{"formula": "PdNi5", "sg": "P-3m1", "xc": "vdW-DF-C09", "remark": "doubtful: it includes the strain energy of another functional's geometry", "heat of formation [eV per atom]": 0.07}
{"formula": "intermetallic Mg3Y3Zn2Al", "sg": "#189", "case": "(10-10) facet, film thickness 6.6 Å", "xc": "r2SCAN+SOC", "remark": "doubtful: it includes the strain energy of another functional's geometry", "surface energy σ [J/m²]": 1.31}
{"formula": "Bi2GeTe4", "sg": "#166", "case": "Ag_Bi defect, 1 out of 8", "xc": "DFT-LDA", "remark": "doubtful: it includes the strain energy of another functional's geometry", "substitution energy [eV]": 1.15}
{"formula": "intermetallic Ag8Al3Ga3", "sg": "#6", "xc": "HSE06 hybrid DFT", "calculated band-gap energy [eV]": 0.00}
{"formula": "ScSnO2", "sg": "R-3m", "case": "neutral Sn vacancy, 28-atom cell", "xc": "r2SCAN+SOC", "mean density of states in a window of roughly ±0.4 eV centred on EF [states/eV per atom]": 0.095}
{"formula": "AlGa4PSb4", "sg": "#44", "xc": "DFT (PBEsol)", "heat of formation [eV per atom]": -0.15}
{"formula": "hafnium zirconium niobium nitride Hf3ZrNb2N6", "sg": "#187", "case": "neutral Hf_Zr defect, 48-site supercell", "xc": "r2SCAN meta-GGA", "mean density of states in a window of roughly ±0.4 eV centred on EF [states/eV per atom]": 0.326}
{"formula": "lead tin sulfide Pb4SnS5", "sg": "#87", "xc": "HISS+SOC", "calculated minimum direct band gap [eV]": 0.248}
{"formula": "YInSe3", "sg": "R3m", "case": "sheet, 3 layers", "xc": "HISS", "calculated band-gap energy [eV]": 0.00}
{"formula": "beryllium zinc sulfide BeZnS2", "sg": "#26", "case": "(010) facet, film thickness 12.5 Å", "xc": "HSEsol", "electron affinity [eV]": 2.50}
{"formula": "intermetallic Sc5IrNi4", "sg": "#123", "case": "(110) facet, film thickness 6.6 Å", "xc": "DFT (PBEsol)", "remark": "doubtful", "mean density of states in a window of roughly ±0.2 eV centred on EF [states/eV per atom]": 0.745}
{"formula": "Y2NCl3", "sg": "Pbcn", "case": "O substituting for Cl (3-fold site), 1 in 12", "xc": "HSE06 hybrid DFT", "cell length a [Å]": 12.53, "b [Å]": 6.650, "c [Å]": 6.161, "mean dopant-site bond length (CN = 3) [Å]": 2.186, "per-atom volume change ΔV/V0 [%]": -2.669}
{"formula": "CdKNaS4Sn", "sg": "#82", "case": "(100) facet, film thickness 10.5 Å", "xc": "HSE06 hybrid DFT", "ionization energy [eV]": 6.67}
{"formula": "intermetallic Ba2MgSn6", "sg": "#164", "xc": "MACE-MPA-0 (machine-learned potential)", "V/N [Å3/atom]": 30.7}
{"formula": "N2TeZr2", "sg": "#194", "case": "(11-20) facet, film thickness 5.5 Å", "xc": "DFT-LDA", "electron affinity [eV]": 4.90}
{"formula": "V3CrMn", "sg": "C2/c", "case": "Re substituting for Mn, 1 in 6", "xc": "SOGGA", "remark": "doubtful: it includes the strain energy of another functional's geometry", "substitution energy [eV]": -0.04}